First-principles data

[DFT (r2SCAN)] NbRhSn [F4̄3m] (remark: signs depend on the cell's orientation): r41 = -2.43 pm/V
[r2SCAN + spin-orbit coupling] Sr₂Cu₂S₃ [C2/m], valence-band holes (remark: The undoped crystal's own electrons and holes change the coefficient by 10 μV/K or more up to 10¹⁸ per cm³ at 900 K, and the second set's often at heavier doping and lower temperature too. Those values hang on the gap, and on giving electrons and holes the same relaxation time. r2SCAN usually makes a gap too narrow. HSE06 gives these bands a gap of 1.84 eV): maximum S²σ/τ at 300 K = 15 ×10¹⁰ W/(m K² s), maximum S²σ/τ at 600 K = 35 ×10¹⁰ W/(m K² s), maximum S²σ/τ at 900 K = 50 ×10¹⁰ W/(m K² s)
[DFT (r2SCAN)] Ba2ZnB6O12 [P-1]: upper limit of the phonon spectrum = 1540 cm⁻¹, arithmetic mean of the phonon frequencies = 576 cm⁻¹, first-moment Debye temperature = 1105 K, largest gap in the phonon spectrum = 170 cm⁻¹, zero-point energy (ZPE) = 107.2 meV per atom, specific heat capacity at constant volume cV (T = 298 K) = 0.524 J g⁻¹ K⁻¹
[r2SCAN+U] Ba₄YMn₃O₁₂ [R3̄m], temperature: 600 K: median phonon MFP for thermal transport = 3.8 nm, median vg of heat-carrying phonons = 2.3 km/s, median lifetime of heat-carrying phonons = 2.0 ps
[r2SCAN+rVV10] La2ZrSe5 [Pnma], at 300 K: 50% thermal conductivity accumulation frequency = 42 cm⁻¹, 90% thermal conductivity accumulation frequency = 117 cm⁻¹
[r2SCAN+U] FeScF₆ [R3̄], temperature: 300 K: median phonon MFP for thermal transport = 4.8 nm, median vg of heat-carrying phonons = 2.9 km/s, median lifetime of heat-carrying phonons = 1.9 ps
[DFT (r2SCAN)] Ba₂CuO₂Se [P4/mmm]: root-mean-square displacement of barium along the c axis at 298 K = 0.086 Å, rms thermal displacement of Ba atoms normal to the c axis at 298 K = 0.086 Å, root-mean-square displacement of copper along the c axis at 298 K = 0.093 Å, rms thermal displacement of Cu atoms normal to the c axis at 298 K = 0.071 Å, root-mean-square displacement of oxygen along the c axis at 298 K = 0.106 Å, rms thermal displacement of O atoms normal to the c axis at 298 K = 0.085 Å
[r2SCAN + spin-orbit coupling] CdIn₄As₄S [R3m], valence-band holes (remark: The undoped crystal's own electrons and holes change the coefficient by 10 μV/K or more up to 10¹⁸ per cm³ at 300 K, up to 10¹⁹ at 600 K and up to 10²⁰ at 900 K, and the second set's often at heavier doping and lower temperature too. Those values, of which some even have their sign reversed, hang on the gap, and on giving electrons and holes the same relaxation time. r2SCAN usually makes a gap too narrow. HSE06 gives these bands a gap of 0.39 eV): Seebeck coefficient S at T = 300 K and doping concentration 1e+18 cm⁻³ = 228 μV K⁻¹, Seebeck coefficient S at T = 300 K and doping concentration 1e+19 cm⁻³ = 159 μV K⁻¹, Seebeck coefficient S at T = 300 K and doping concentration 1e+20 cm⁻³ = 65 μV K⁻¹, Seebeck coefficient S at T = 300 K and doping concentration 1e+21 cm⁻³ = 27 μV K⁻¹